Within r2SCAN+rVV10, a Ba2Sr3Sb4(010) slab (P21/c) (outermost layer Ba, subsurface Sr) is found to have a theoretical band gap at the surface of 0.51 eV. The (100) surface of SrMnO(BO3) (Pnma) (ending in O over B) was studied in r2SCAN+U, where its theoretical band gap at the surface equals 2.06 eV. Within r2SCAN+rVV10, a SrAg2Te2(10-11) slab (P-3m1) (outermost layer Ag, subsurface Te) is found to have a theoretical band gap at the surface of 1.38 eV. Within r2SCAN+U, a nickel(III) fluoride(01-12) slab (R-3) (outermost layer F, subsurface 2 F) is found to have a theoretical band gap at the surface of 1.40 eV. a Cu3VTe2Se2(010) slab (Cmm2) (outermost layer half a layer of Cu, subsurface Se) was studied in r2SCAN meta-GGA, where its theoretical band gap at the surface equals 0.59 eV. Within r2SCAN meta-GGA, a layered perovskite strontium pyroniobate(010) slab (Cmc21) (outermost layer O, subsurface Sr, O and Nb) is found to have a theoretical band gap at the surface of 3.21 eV. Within r2SCAN meta-GGA, the (100) surface of YVO4 (I41/amd) (ending in O over YVO2) is found to have a theoretical band gap at the surface of 2.98 eV. Within r2SCAN meta-GGA, an Y3AlO6(110) slab (Cmc21) (outermost layer O, subsurface Y, O and Al) is found to have a theoretical band gap at the surface of 4.12 eV.